rhombohedral ordered GeTe0.5Se0.5 [R-3m] / DFT-HSE06 / theoretical band gap 0.48 eV
monoclinic sodium yttrium oxide [C2/c] / DFT-HSE06 / theoretical band gap 5.93 eV
orthorhombic HfV3O9 [Ama2] / DFT-HSE06 / theoretical band gap 2.38 eV
rhombohedral LuGa(BO3)2 [R-3] / GW (G₀W₀@r2SCAN) / theoretical band gap 7.92 eV
TeBr2 [P1] / DD-r2SCANH with spin-orbit coupling / theoretical band gap 1.70 eV
trigonal Na3ScBr6 [P-31c] / DFT-HSE06 / theoretical band gap 4.82 eV
monoclinic Ag2CdSiTeS3 [Cm] / GW (G₀W₀@r2SCAN) / theoretical band gap 1.71 eV
monoclinic indium pyrosilicate [C2/m] / DFT-HSE06 / theoretical band gap 4.72 eV
triclinic LiNb2O5 [P1] / DFT-HSE06 / theoretical band gap 1.77 eV
spinel zinc rhodate / evGW0 / theoretical band gap 2.56 eV [experiment: band gap 2.2 eV (spinel, approximate)]
tetragonal Zn2Fe2OTe3 [P-4m2] / DFT-HSE06 / theoretical band gap 1.37 eV
trigonal TiPd2Al3 [P-3m1] / DFT-r2SCAN / theoretical band gap 0.00 eV
InAsTe3 [P21/m] / DFT-HSE06 / theoretical band gap 0.00 eV
monoclinic ordered BeGeAs1.5P0.5 [C2] / DFT-HSE06 / theoretical band gap 1.33 eV
BeGeAs2 [I-42d] / DFT-HSE06 / theoretical band gap 1.28 eV
MnCo3 [Fm-3m] / DFT-r2SCAN / theoretical band gap 0.00 eV